Computed values

zirconium monophosphide (Fm-3m, no. 225) by TASK (remark: not checked against measurements) => total Fermi surface area, summed over both spins 32.5 Å⁻², mean Fermi velocity v_F 9.34 ×10⁵ m/s, electronic density of states at the Fermi energy, N(E_F) 0.430 states/(eV atom)
Ta (Im-3m) by RPBE (remark: not checked against measurements) => total Fermi surface area, summed over both spins 69.7 Å⁻², mean Fermi velocity v_F 6.49 ×10⁵ m/s, electronic density of states at the Fermi energy, N(E_F) 1.34 states/(eV atom)
titanium nitride by LAK (remark: not checked against measurements) => total Fermi surface area, summed over both spins 51.0 Å⁻², mean Fermi velocity v_F 7.67 ×10⁵ m/s, electronic density of states at the Fermi energy, N(E_F) 0.404 states/(eV atom)
Ti₂AlN MAX phase by RPBE (remark: not checked against measurements) => total Fermi surface area, summed over both spins 21.1 Å⁻², mean Fermi velocity v_F 3.97 ×10⁵ m/s, electronic density of states at the Fermi energy, N(E_F) 0.498 states/(eV atom)
CaF2-type platinum dialuminide by r²SCAN+SOC (remark: not checked against measurements) => total Fermi surface area, summed over both spins 35.7 Å⁻², mean Fermi velocity v_F 10.4 ×10⁵ m/s, electronic density of states at the Fermi energy, N(E_F) 0.380 states/(eV atom)
HfNi2Si2 (I4/mmm) by DFT-PBEsol (remark: not checked against measurements) => total Fermi surface area, summed over both spins 31.8 Å⁻², mean Fermi velocity v_F 5.71 ×10⁵ m/s, electronic density of states at the Fermi energy, N(E_F) 0.492 states/(eV atom)
L12 NbRh₃ by DFT-HSE06 (remark: not checked against measurements) => total Fermi surface area, summed over both spins 28.6 Å⁻², mean Fermi velocity v_F 7.70 ×10⁵ m/s, electronic density of states at the Fermi energy, N(E_F) 0.364 states/(eV atom)
B27 titanium monosilicide by TASK (remark: not checked against measurements) => total Fermi surface area, summed over both spins 9.61 Å⁻², mean Fermi velocity v_F 4.15 ×10⁵ m/s, electronic density of states at the Fermi energy, N(E_F) 0.220 states/(eV atom)
Ca₂MgPd₂ (Immm, no. 71) by DFT-r2SCAN (remark: not checked against measurements) => total Fermi surface area, summed over both spins 21.3 Å⁻², mean Fermi velocity v_F 7.72 ×10⁵ m/s, electronic density of states at the Fermi energy, N(E_F) 0.413 states/(eV atom)
MgCu4In (F-43m) by RPBE (remark: not checked against measurements) => total Fermi surface area, summed over both spins 35.2 Å⁻², mean Fermi velocity v_F 8.13 ×10⁵ m/s, electronic density of states at the Fermi energy, N(E_F) 0.472 states/(eV atom)
hexagonal tantalum diboride by DFT-HSE06 (remark: not checked against measurements) => total Fermi surface area, summed over both spins 53.1 Å⁻², mean Fermi velocity v_F 11.3 ×10⁵ m/s, electronic density of states at the Fermi energy, N(E_F) 0.280 states/(eV atom)
rocksalt hafnium nitride by TASK (remark: not checked against measurements) => total Fermi surface area, summed over both spins 46.3 Å⁻², mean Fermi velocity v_F 12.4 ×10⁵ m/s, electronic density of states at the Fermi energy, N(E_F) 0.282 states/(eV atom)
epsilon-NiIn (P6/mmm, no. 191) by TASK (remark: not checked against measurements) => total Fermi surface area, summed over both spins 23.2 Å⁻², mean Fermi velocity v_F 7.49 ×10⁵ m/s, electronic density of states at the Fermi energy, N(E_F) 0.401 states/(eV atom)
magnesium (I4/mmm, no. 139) by r²SCAN+SOC (remark: not checked against measurements; the lattice has imaginary phonons at 295 K in one or more functionals) => total Fermi surface area, summed over both spins 37.3 Å⁻², mean Fermi velocity v_F 13.0 ×10⁵ m/s, electronic density of states at the Fermi energy, N(E_F) 0.425 states/(eV atom)
hexagonal tungsten carbide (P-6m2, no. 187) by DFT-r2SCAN (remark: not checked against measurements) => total Fermi surface area, summed over both spins 10.9 Å⁻², mean Fermi velocity v_F 5.63 ×10⁵ m/s, electronic density of states at the Fermi energy, N(E_F) 0.136 states/(eV atom)
Li2PdGa (F-43m) by DFT-HSE06 (remark: not checked against measurements) => total Fermi surface area, summed over both spins 37.3 Å⁻², mean Fermi velocity v_F 11.0 ×10⁵ m/s, electronic density of states at the Fermi energy, N(E_F) 0.305 states/(eV atom)
LaCu₂ (P6/mmm, no. 191) by LAK (remark: not checked against measurements) => total Fermi surface area, summed over both spins 26.8 Å⁻², mean Fermi velocity v_F 6.40 ×10⁵ m/s, electronic density of states at the Fermi energy, N(E_F) 0.562 states/(eV atom)
Zr₂Ni₂Sn (P4/mbm, no. 127) by LAK (remark: not checked against measurements; the lattice has imaginary phonons at 295 K in one or more functionals) => total Fermi surface area, summed over both spins 17.9 Å⁻², mean Fermi velocity v_F 4.77 ×10⁵ m/s, electronic density of states at the Fermi energy, N(E_F) 0.423 states/(eV atom)
aluminum by DFT-r2SCAN (remark: not checked against measurements) => total Fermi surface area, summed over both spins 57.6 Å⁻², mean Fermi velocity v_F 16.7 ×10⁵ m/s, electronic density of states at the Fermi energy, N(E_F) 0.375 states/(eV atom)
tr6-calcium disilicide by DFT-HSE06 (remark: not checked against measurements) => total Fermi surface area, summed over both spins 6.21 Å⁻², mean Fermi velocity v_F 7.04 ×10⁵ m/s, electronic density of states at the Fermi energy, N(E_F) 0.129 states/(eV atom)
copper disulfide (Pnnm, no. 58) by RPBE (remark: not checked against measurements) => total Fermi surface area, summed over both spins 23.9 Å⁻², mean Fermi velocity v_F 5.67 ×10⁵ m/s, electronic density of states at the Fermi energy, N(E_F) 0.469 states/(eV atom)
YPd2Si2 (I4/mmm) by LAK (remark: not checked against measurements) => total Fermi surface area, summed over both spins 27.1 Å⁻², mean Fermi velocity v_F 7.22 ×10⁵ m/s, electronic density of states at the Fermi energy, N(E_F) 0.410 states/(eV atom)
RuSb (Pnma, no. 62) by RPBE (remark: not checked against measurements) => total Fermi surface area, summed over both spins 24.8 Å⁻², mean Fermi velocity v_F 3.11 ×10⁵ m/s, electronic density of states at the Fermi energy, N(E_F) 1.26 states/(eV atom)
Pd2In3 (P-3m1) by TASK (remark: not checked against measurements) => total Fermi surface area, summed over both spins 20.6 Å⁻², mean Fermi velocity v_F 11.0 ×10⁵ m/s, electronic density of states at the Fermi energy, N(E_F) 0.248 states/(eV atom)